Calculations on monoclinic Cu2SiS3 with DFT-r2SCAN yield a polaron-renormalised hole mass of 0.94 m_0. With r²SCAN+rVV10 and r²SCAN, we obtain for K2S2 in P-62m, no. 189 a polaron-renormalised hole mass of 7.2 m_0. With r²SCAN+rVV10 and r²SCAN, we obtain for In2SbP in I-42d, no. 122 a polaron-renormalised hole mass of 0.28 m_0. With DFT-r2SCAN, we obtain for BiMgO3 in R3 a polaron-renormalised hole mass of 9.1 m_0. Calculations on CdSiAsP in Cc with DFT-r2SCAN yield a polaron-renormalised hole mass of 0.28 m_0. With DFT-r2SCAN, we obtain for Ca3UO6 in R-3, no. 148 a polaron-renormalised hole mass of 18 m_0. With r²SCAN+rVV10 and r²SCAN, we obtain for ZnIn3AsTe4 in P1, no. 1 a polaron-renormalised hole mass of 0.49 m_0. Calculations on AlNbO4 in Pnc2, no. 30 with DFT-r2SCAN yield a polaron-renormalised hole mass of 7.3 m_0. With DFT-r2SCAN, we obtain for V2Fe3Ge2 in R3m, no. 160 a polaron-renormalised hole mass of 1.7 m_0. Calculations on SiN2 in Pa-3 with DFT-r2SCAN yield a polaron-renormalised hole mass of 1.0 m_0. Calculations on HfSnS4 in P2/m, no. 10 with r²SCAN+rVV10 and r²SCAN yield a polaron-renormalised hole mass of 1.9 m_0. Calculations on CdGeAsP in Cc, no. 9 with DFT-r2SCAN yield a polaron-renormalised hole mass of 0.18 m_0. Calculations on ZnSiAsP in I2_12_12_1, no. 24 with DFT-r2SCAN yield a polaron-renormalised hole mass of 0.41 m_0. With r²SCAN+rVV10 and r²SCAN, we obtain for TmOI in P4/nmm, no. 129 a polaron-renormalised hole mass of 1.8 m_0. With DFT-r2SCAN, we obtain for K2NiF4-type Ca2GeO4 a polaron-renormalised hole mass of 4.7 m_0. Calculations on Cd4SeS3 in R3m, no. 160 with r²SCAN+rVV10 and r²SCAN yield a polaron-renormalised hole mass of 1.3 m_0.